| Compound | Case | Method | Remark | Intrinsic-atomic-orbital (IAO) charge of Si (ground state) [e] |
|---|---|---|---|---|
| SiO2 on Si(001) under 1.5% biaxial tension | Si atom (bonded to 1 H at 1.47 Å, 2 O at 1.62 to 1.75 Å and 1 Si at 2.32 Å; bonded to the added H; 0.2 Å into the Si from the interface) at interstitial H (charge +1; 0.4 Å into the amorphous SiO2 from the interface) in a stack | HSE06 | one small model of the interface; includes a wider rearrangement of the stack | 1.08 |